Mg5Zn4O9 (magnesium zinc oxide) [P-3m1, trigonal] by HSE06 -> calculated Eg^dir 4.60 eV